Formula & Space group & System & Method & Result \\
\hline
Sr3CaHf4Sb8 & R-3m, no. 166 & - & PET-OMat-S (machine-learned potential) & shear modulus (Hill average) 26.13 GPa; Young's modulus (Hill average) 67.21 GPa; elastic constant C11 83.93 GPa; elastic constant C12 27.76 GPa; elastic constant C13 43.42 GPa; elastic constant C33 74.74 GPa \\
(110) WCrB2 surface & I4_1md, no. 109 & film thickness 5.3 Å & HISS & density of states within about 0.4 eV of the Fermi level 0.281 states/eV per atom \\
Nb3B4 & C2/m & - & DFT-PBEsol & density of states within about 0.4 eV of the Fermi level 0.297 states/eV per atom \\
(010) Ag2GeSSe2 surface & Cmc2_1, no. 36 & film thickness 3.6 Å & DFT-HSE06 & electron affinity 3.51 eV \\
MnC2O6 & R-3, no. 148 & atomically thin sheet, 4 layers thick & DFT-r2SCAN & largest spin moment on one atom 2.694 μB \\
Cd4HfSn3O12 & P-1, no. 2 & - & DFT-r2SCAN & mean distance from Hf to its 6 nearest neighbours 2.076 Å \\
CoAlSi & F-43m, no. 216 & substitutional Ga impurity at the Co site, 1 in every 8 substituted & MACE-MPA-0 (machine-learned potential) & substitution energy 0.87 eV \\
BaGa2Si2 & Cmcm, no. 63 & neutral Ga-site vacancy, 30-atom supercell, elemental reference states & r2SCAN+rVV10 & formation energy 2.07 eV \\